{"formula": "the reaction cyclo[CCCHCHCHCH]* → cyclo[CCCCHCHCH]* + H* on Rh(100)", "xc": "harmonic transition-state theory on RPBE//rev-vdW-DF2", "log10 of the forward rate constant in s⁻¹ (200 °C)": -2.3, "log10 of the forward rate constant in s⁻¹ (300 °C)": 0.5, "log10 of the forward rate constant in s⁻¹ (400 °C)": 2.5, "log10 of the backward rate constant in s⁻¹ (300 °C, per site at unit coverages)": 9.4}
{"formula": "Si monovacancy near the interface between HfO2 and Si(001)", "case": "1.6 Å into the Si from interface 2, the lower (001) face of Si against HfO2, at a site bonded to 4 Si", "xc": "hybrid DFT (HSE06)", "remark": "one site in one model; one charge is only metastable; a nearby site is lower; a lower state of another sort isn't counted; the defect moves or rebonds away from this site; includes a wider rearrangement of the stack; not converged with the cell's size; this method missed its lab check", "transition level above valence band of Si (+1/0) [eV]": 1.42, "transition level below conduction band of Si (+1/0) [eV]": -0.29, "transition level above valence band of amorphous HfO2 (+1/0) [eV]": 4.27, "transition level below conduction band of amorphous HfO2 (+1/0) [eV]": 1.29}
{"formula": "Ge", "case": "Al at an interstitial site, q = +1", "xc": "HSE06 (partly with r2SCAN force constants) + T-matrix", "remark": "not checked against measurements; from a small supercell, whose images affect the defect strongly", "lowest resonant phonon-scattering frequency (sharp or broad, from the scattering phase shifts) [THz]": 4.3}
{"formula": "reaction of adsorbed SiH4 with adsorbed Cl to give adsorbed SiH3 and adsorbed HCl on Mo(321) pre-covered with 7.2 Cl atoms per nm²", "case": "surface cell area 1.11 nm²", "xc": "harmonic transition-state theory on r2SCAN+rVV10//rev-vdW-DF2", "remark": "the same calculation in rev-vdW-DF2 missed its lab check on clean surfaces' barriers; the barrier may be far too high, as the path may not begin at the reactant's lowest pose; the layer rearranges into a higher form than its reference, and a lower one may exist; the path's real top is probably higher; a lower path, on which other bonds change too, may exist; only an estimate, as no saddle converged", "log10 of the backward rate constant in s⁻¹ (300 °C, per site at unit coverages)": -11.8}
{"formula": "monoclinic HfO2", "sg": "P21/c", "case": "W–Lu defect pair (W_Hf–Lu_Hf), charge 0, spin 1/2, about C1 symmetry, nucleus: O with 1 W at 1.93 Å and 2 Hf at 2.15 to 2.17 Å, 1.93 Å from the atom with the most spin", "xc": "DD-PBE0 on HSE06 geometries", "remark": "the sign means little, as η is near 1", "quadrupole coupling eQVzz/h of ¹⁷O [MHz]": -2.54}
{"formula": "antiparallel bilayer of GaSe-type AlSe on PtSe2 midway between AbC AccA and AbC BaaB stacking", "case": "anion positions in capital letters, lowest plane first, strained to remove the lattice mismatch", "xc": "optB86b-vdW", "remark": "not checked against measurements", "electrostatic potential step (vacuum above minus below) [mV]": 198.9}
{"formula": "single B adatom on a WSe2 monolayer", "xc": "rev-vdW-DF2", "remark": "not checked against measurements; the adatom is metastable, as it's lower once it enters or rearranges the surface", "adsorption energy from the free atom (negative if bound) [eV]": -2.127}
{"formula": "BSG (Si30B8O72, B:Si = 4:15)", "case": "one NH3 molecule, min.-energy site, 1 cell, d(center–nearest atom) = 2.08 Å in pristine glass, min. contact d(N···B) = 1.64 Å", "xc": "r2SCAN+rVV10", "remark": "not checked against measurements; the glass is a bond-switching model", "solution energy (from the free gas, negative if bound) [eV]": -1.24, "zero-point correction to the solution energy [eV]": 0.18}
{"formula": "Ni on P's site in free-standing monolayer phosphorene", "xc": "r2SCAN+rVV10", "remark": "not checked against measurements", "formation energy when neutral (from fcc Ni and black P) [eV]": 1.13, "formation energy when neutral (with P from the monolayer itself and the rest from the elements) [eV]": 1.22}
{"formula": "α-cristobalite SiO2(101) with 4.9 single silanols per nm²", "case": "band of the bend of CH bonded to two C and Ru (mixed with the Si-O stretch of OH bonded to Ru and Si; the 5th highest in wavenumber of 5 such; 6 modes per cell) at the reacting site after the step O-H* + RuCp2 → O-Ru(C5H5)* + CpH, 1.6 nm² cell", "xc": "r2SCAN+rVV10", "remark": "the product may have lower forms", "share of the named motion in the band [%]": 72}
{"formula": "Si(100)-(2×1), with one Cl on each dimer atom", "case": "one impact of a neutral 75 eV Ar atom, incident along the normal, aimed at a point 0.1 Å from the highest atom, which is Cl, on a line that passes 0.10 Å from Cl 1.9 Å above the top and 0.67 Å from Si at the top, slab at 0 K", "xc": "r2SCAN molecular dynamics", "remark": "not checked against measurements; the slab is thin for this impact; one trajectory, not a mean", "kinetic energy of the reflected Ar [eV]": 0.43, "share of its energy that the reflected Ar keeps [%]": 0.6, "exit angle of the reflected Ar (from the normal) [degrees]": 25, "scattering angle of the reflected Ar (from its incident direction) [degrees]": 155}
{"formula": "Al2O3-on-Al0.25Ga0.75N heterostructure with (0001) substrate orientation", "case": "Ga atom (bonded to 1 O at 1.84 Å and 3 N at 1.94 Å; bonded to the added O; 1.1 Å into the Al0.25Ga0.75N from the interface at the Ga face (0001) of Al0.25Ga0.75N) at a Ga dangling bond (backed by three N) with added OH (charge 0; 0.3 Å into the amorphous Al2O3 from the interface at the Ga face (0001) of Al0.25Ga0.75N) in a stack", "xc": "HSE06 ΔSCF", "remark": "atoms' shifts narrowly missed their lab check; one small model of the interface; the glass has partly ordered", "core-level Ga 2p binding-energy shift (relative to the same atom without the defect) [eV]": 0.44}
{"formula": "orthorhombic Hf0.5Zr0.5O2(100) film on an amorphous Al2O3 substrate", "case": "Zr atom (bonded to 6 O at 2.12 to 2.29 Å; 2.1 Å from the defect's centre; 1.4 Å into the orthorhombic Hf0.5Zr0.5O2 from the interface) at an O vacancy (charge -1; spin moment 1 μB; at the interface) in a stack", "xc": "r2SCAN ΔSCF on HSE06 geometries", "remark": "atoms' shifts narrowly missed their lab check; one small model of the interface; the alloy is an ordered stand-in; the mean of any spin-split line", "core-level Zr 3d binding-energy shift (relative to the same atom without the defect) [eV]": -2.24}
{"formula": "clean m-ZrO2(-111)", "case": "O atom (bonded to H and O; donating an H bond to O) of intact adsorbed H2O2, adsorbate coverage of 0.75 per nm²", "xc": "r2SCAN ΔSCF on r2SCAN+rVV10 geometries", "remark": "its lab check passed, but had no case like this; at best metastable, as a reacted form is lower", "initial-state part of the O 1s shift (relative to the substrate's own line) [eV]": 1.64}
{"formula": "displacement of 2 H2O from aqueous [Ce(H2O)8]³⁺ by one C2H4NO2⁻ anion to form [Ce(C2H4NO2)(H2O)6]²⁺", "case": "ligand, in any protonation state: acetohydroxamate", "xc": "LC-ωPBE-D3(BJ)/SMD//B3LYP-D4 with no outer waters", "remark": "the same calculation in ωB97M-V/SMD missed its lab check; the method's mean absolute error on like measurements is 10.4 log units", "log10 of the binding constant at 25 °C": 15.6}
{"formula": "AlN", "case": "Na incorporated on the Al sublattice, charge +1, spin 3/2, about C3v symmetry, nucleus: N with 4 Al at 1.87 to 1.90 Å, 2.85 Å from the atom with the most spin, mean of 6 alike", "xc": "r2SCAN on HSE06 geometries", "quadrupole coupling eQVzz/h of ¹⁴N [MHz]": -0.08, "net spin on the atom (in its Voronoi cell) [electrons]": 0.051}
{"formula": "the reaction TiI4(g) + 6 SiH3Cl(g) → TiSi2(s) + SiI4(g) + 3 SiH2Cl2(g) + 6 H2(g)", "xc": "optB88-vdW//rev-vdW-DF2", "remark": "this method missed its lab check, putting depositions too far uphill", "electronic reaction energy [eV]": 0.10, "reaction free energy with each gas at 1 bar (200 °C) [eV]": -1.27, "reaction free energy with each gas at 1 bar (300 °C) [eV]": -1.52, "reaction free energy with each gas at 1 bar (400 °C) [eV]": -1.78}
{"formula": "Ni2Al3", "sg": "P-3m1", "case": "Y diffusion via vacancies, substituting for Ni, as a complex with a vacant Ni site", "xc": "optB86b-vdW on r2SCAN geometries", "remark": "not checked against measurements; the host rearranges differently round the pair and the lone vacancy; in the lowest pair an atom of Al has filled the Ni vacancy and left its own site empty", "solute-vacancy binding energy (positive if they attract) [eV]": 1.44}
{"formula": "AlN:Mg,Zr (16.7 and 16.7 cat%, respectively), layered hexagonal structure with the layers fixed flat", "case": "-3% biaxial strain relative to the wurtzite phase's (0001) plane, one Al32Mg8Zr8N48 SQS cell", "xc": "DFT-LDA", "remark": "not checked against measurements", "energy relative to the wurtzite film [meV per formula unit]": 442.2}
{"formula": "aqueous H2O2 with NH3 oxidizing the Ge-Ge bond of the germanium model cluster GeH(GeH3)2-GeH3", "case": "1 mol dm⁻³ preassociated etchant, 3 further water molecules treated explicitly, oxidation in one elementary step", "xc": "ωB97M-V/C-PCM//B3LYP-D4", "remark": "this method missed its lab check", "Gibbs energy of the reactant complex relative to the separated reactants (25 °C) [kJ/mol]": 38.8, "Gibbs energy of the transition state relative to the separated reactants (2 Ge-O bonds form, Ge-Ge breaks and O-O breaks, 25 °C) [kJ/mol]": 145.1, "Gibbs energy of the product complex relative to the separated reactants (25 °C) [kJ/mol]": -293.3}
{"formula": "Co-atom interstitial in amorphous SiCN:H film material with hydrogen concentration of 21 at.%", "case": "charge state 0, ground-state site in each structural model, averaged over models", "xc": "DFT (r2SCAN)", "remark": "not checked against measurements; the glass is a bond-switching model; the guest binds to a flaw of the glass in some cells; the glass settled further in some cells", "solution energy (against bulk Co) [eV]": 0.81, "solution energy (against a free Co atom) [eV]": -3.82}
{"formula": "H-covered InN(0001)-2×2 with N adatoms", "case": "reaction B(C2H5)3(g) + H* → B(C2H5)2* + C2H6(g) (exchange with a surface group; the molecule's C atom bonds to the surface group's H atom, and the rest of the molecule stays on the surface) at a surface N adatom, 1.30 nm² cell", "xc": "rev-vdW-DF2//r2SCAN+rVV10", "remark": "not checked against measurements", "activation barrier (from the adsorbed state) [eV]": 1.79, "transition-state energy (relative to the separated reactants) [eV]": 0.50, "reverse barrier (from the adsorbed products) [eV]": 2.11}
{"formula": "GaN", "case": "H–O defect pair (H_i–O_N), net spin moment: 1 μB for charge +1, 0 μB for charge 0, metastable defect configuration for charge 0", "xc": "r2SCAN + one-dimensional multiphonon theory with HSE06 coupling", "remark": "one charge is never the lowest (negative U); the pair isn't bound at some charges; one charge would lose its carrier to a band; such values missed their lab check badly, and real capture can be far faster", "direct multiphonon capture cross-section at 300 K (electron capture at charge +1) [cm²]": 7.6e-16, "direct multiphonon capture cross-section at 300 K (hole capture at charge 0) [cm²]": 2e-22}
{"formula": "AlSb", "sg": "F-43m", "case": "Nb on Al's site", "xc": "r2SCAN+rVV10 with HSE06 band edges", "remark": "a charge may not be stable; a further charge may be stable", "lowest stable charge [e]": -2}
{"formula": "bare Ta(110)", "case": "surface Ta atom (bonded to H and 10 Ta, and to C and Si of the adsorbate; 0.1 Å above the adsorbate-free surface's top heavy atom) beside reacted SiMe2(NMe2)2 (split into C4H12NSi (on Ta), C2H5N (on Ta) and H (on Ta)), coverage 0.81 per nm²", "xc": "r2SCAN on r2SCAN+rVV10 geometries", "remark": "other products may be lower", "Bader charge of Ta (ground state) [e]": 0.12, "Bader charge of Ta (with the core hole, counting its charge) [e]": -0.60}
{"formula": "Pt(MeCp)Me3 adsorbed on bare wurtzite ZnO(10-10)", "case": "molecular adsorption, coverage 0.75 nm⁻²", "xc": "r2SCAN+rVV10", "remark": "not checked against measurements; partly dissociated, with a bond stretched by over 18%", "adsorption energy (negative if bound) [eV]": -1.47}
{"formula": "O vacancy near the interface of a-SiO2 on ML MoS2", "case": "2.5 Å into the amorphous SiO2 from interface 1, total charge 0, reaction: Si-Si + HCl → Si-Cl + H-Si", "xc": "r2SCAN+rVV10 + transition-state theory with a kT/h prefactor", "remark": "one path at one site in one model; not checked against measurements", "log10 of the zero-point-corrected forward rate per second (at 125 °C)": 3.4, "log10 of the zero-point-corrected forward rate per second (at 400 °C)": 7.5, "log10 of the zero-point-corrected reverse rate per second (at 125 °C)": -22.6, "log10 of the zero-point-corrected reverse rate per second (at 400 °C)": -7.9}
{"formula": "CHCHCO(ads) on Ir(100)", "xc": "RPBE//rev-vdW-DF2", "remark": "the same calculation in rev-vdW-DF2 missed its lab check", "formation energy (against CH4(g), H2O(g) and H2(g)) [eV]": 4.05}
{"formula": "rhombohedral LaAlO3", "case": "B incorporated on the La sublattice", "xc": "hybrid DFT (HSE06)", "remark": "a lower state may be missing", "highest stable charge [e]": 1}
{"formula": "Aurivillius-phase SrBi2Ta2O9", "sg": "Cmc21", "case": "Ir incorporated on the Ta sublattice, under the most favourable growth conditions for the dopant, Δμ_Ir = -0.71 eV and Δμ_Ta = -8.93 eV relative to the elemental phases", "xc": "r2SCAN with HSE06 band edges", "remark": "not checked against measurements", "formation energy with Fermi level at valence band top (charge -2) [eV]": 4.98, "formation energy with Fermi level in mid gap [eV]": 0.46}
{"formula": "cuprite (Cu2O)", "case": "H at an interstitial site, net spin moment: 1 μB for charge 0, 0 μB for charge -1, metastable defect configuration for charge -1", "xc": "DFT (r2SCAN)", "remark": "one charge would lose its carrier to a band", "mass-weighted displacement ΔQ between the charge states (0/-1) [amu^½ Å]": 1.39, "largest displacement of an atom between the charge states (0/-1) [Å]": 0.05}
{"formula": "formation of [Zr(C4H4O5)(H2O)5]²⁺ from [Zr(OH)2(H2O)6]²⁺ and C4H6O5 with release of 3 H2O in aqueous solution", "case": "ligand, in any protonation state: L-malate", "xc": "r2SCAN-D4/SMD//B3LYP-D4 with 12 explicit outer waters", "remark": "not checked against measurements, and ωB97M-V/SMD's mean absolute error on binding constants is 2.5 log units", "log10 of the equilibrium constant at 25 °C": 7.0}